{"compound": "Si(111), with one H on each top Si atom", "system": "etch step (*Si)3SiBr + Br(g) → (*Si)2SiBr2 + *Si• (Br• breaking the Si-Si back bond), 1.15 nm² cell", "method": "r2SCAN+rVV10", "remark": "its electronic state is in doubt; without the halogen atom's spin-orbit coupling", "zero-point contribution to the reaction energy, referenced to the separated reactants and taken to the product [eV]": 0.01}